DFT results

crystal, space group, theory, average electron effective mass [m₀]
Cs2(SH)I, P21/m, r2SCAN+rVV10, 0.51
trigonal In2SiF6, "P-3m1, trigonal", r²SCAN, 0.76